First-principles data

| Formula | Method | Remark | 0 K thermochemical limit for the reaction [eV] |
|---|---|---|---|
| gas-phase dissociative electron attachment e⁻ + AsCl2(NEt2) → AsCl2⁻ + NEt2 | PBE0-D3(BJ)//ωB97X-D3(BJ) | not checked against measurements; a ground state's spin is unsure | 0.77 |